ZnSnSSe (Amm2), at 6 GPa | DFT-r2SCAN | lattice constant a 3.839 Å | unit-cell parameter b 3.744 Å | lattice parameter c 11.28 Å | mass density 6.043 g/cm³ | mean nearest-neighbor separation 2.500 Å | mean distance between the zinc site and the 5 closest atoms 2.619 Å